First-principles data

1. amorphous 1:4:1 indium-gallium-zinc oxide, O atom (bonded to 1 In and 2 Ga; to 2 In and 1 Ga without the defect; 2.58 Å from the defect) at an O vacancy holding two H (charge 0; as two H on metals; the missing O was bonded to 3 Ga; nearest metals Ga at 2.1 Å, Ga at 2.3 Å, Ga at 2.9 Å, Zn at 3.0 Å and Ga at 3.2 Å): LAK on r2SCAN geometries (remark: such values missed their lab check; a learned potential made the glass; includes a lasting rearrangement of the glass) C_Q(¹⁷O) 3.05 MHz
2. amorphous In-Ga-O with In:Ga = 1:5, O atom (bonded to 3 Ga at 1.81 to 1.98 Å), defect-free quenched configuration #6: HSE06 on r2SCAN geometries (remark: such values missed their lab check; a learned potential made the glass) C_Q(¹⁷O) 4.89 MHz
3. amorphous In-Ga-O with In:Ga = 1:2, O atom (bonded to 3 Ga at 1.87 to 1.93 Å), defect-free quenched configuration #4: HSE06 on r2SCAN geometries (remark: such values missed their lab check; a learned potential made the glass) C_Q(¹⁷O) 5.19 MHz
4. amorphous Ga-Zn-O with Ga:Zn = 2:1, O atom (bonded to 2 Ga; 2.19 Å from the defect) at an O vacancy holding one H (charge +1; as H on metal; the missing O was bonded to 2 Ga and 1 Zn; nearest metals Ga at 1.8 Å, Zn at 2.1 Å, Ga at 2.7 Å, Ga at 3.6 Å and Ga at 3.6 Å): DFT (r2SCAN) (remark: such values missed their lab check; a learned potential made the glass) C_Q(¹⁷O) 4.71 MHz, electric-field-gradient (EFG) asymmetry η 0.67